DFT results

[DFT (r2SCAN)] La2TiRh3Ge4 (space group P-4m2): permittivity at 633 nm (ε1) = -2.7, permittivity at 633 nm (ε2) = 15